Simulation summary

O3≡Si• dangling bond near the SiO₂/Si₀.₇₅Ge₀.₂₅(001) interface, with the Si₀.₇₅Ge₀.₂₅ pseudomorphically strained to Si, 3.6 Å into the amorphous SiO2 from interface 2, total charge 0, reaction: Si-Cl + H2O → Si-OH + HCl / RPBE + transition-state theory with a kT/h prefactor (remark: one path at one site in one model; not checked against measurements) / log10 of the zero-point-corrected reverse rate per second (at 125 °C) -4.2 / log10 of the zero-point-corrected reverse rate per second (at 400 °C) 3.0
model 2 of the a-SiO₂/a-InGaZnO₄ interface with a nearby oxygen vacancy, 2.1 Å into the amorphous InGaZnO4 from interface 2, total charge +1, reaction: H in the O vacancy → the vacancy + H on a nearby anion / r²SCAN + transition-state theory with a kT/h prefactor (remark: one path at one site in one model; an end point may not be fully relaxed; may include a change elsewhere in the stack; the end differs between HSE06 and r2SCAN; not checked against measurements) / log10 of the zero-point-corrected reverse rate per second (at 125 °C) 7.4 / log10 of the zero-point-corrected reverse rate per second (at 400 °C) 9.9